Li14Mg4Cd2ZnSi7Te28 [I-4]
functional: DFT-HSE06
calculated energy gap: 2.50 eV

BaSnGe [P3m1, no. 156]
functional: DFT-r2SCAN
volume per atom: 32.0 Å^3/atom

Rb3InAs2 [Ibam], temperature: 300
functional: r2SCAN+rVV10
κL along the highest-κ direction at room temperature (r2SCAN, BTE): 0.87 W/m·K
direction-averaged phonon thermal conductivity of the isotopically pure crystal at room temperature from the Boltzmann transport equation with r2SCAN: 0.73 W/m·K
proportion of heat-carrying phonon scattering due to four-phonon interactions in an r2SCAN BTE calculation at room temperature: 13.0 %
κ-weighted median phonon MFP (r2SCAN, BTE, 300 K): 11.3 nm
aa component of the lattice thermal conductivity tensor at room temperature (BTE with r2SCAN force constants): 0.71 W/m·K
κ_lat,b (300 K, BTE, r2SCAN): 0.62 W/m·K

InSCl [P3m1, no. 156]
functional: r2SCAN+rVV10
net magnetic moment μ: 0.00 μ_B/atom